Formula & Space group & Case & Functional & Remark & Result \\
\hline
antifluorite lithium sulphide & - & (110) facet, 16.1 Å thin film & GGA-PBEsol & - & electron affinity 2.01 eV \\
Sc$_{3}$CAs & Cmcm & As$_{\mathrm{i}}$[0] defect, vs. pure elements, 30 atoms/cell & PET-OMat-S (machine-learned potential) & - & formation energy 1.42 eV \\
Y$_{8}$Sb$_{3}$Te$_{4}$S & R$\bar{3}$m & Mn$_{\mathrm{Sb}}$ defect, site fraction 1/6 & GGA-PBEsol & doubtful & substitution energy 4.04 eV \\
Ta5Rh & Cmmm & (010) surface, 6.8 Å film & PET-MAD-S 1.6 (machine-learned potential) & - & surface energy 2.95 J/m² \\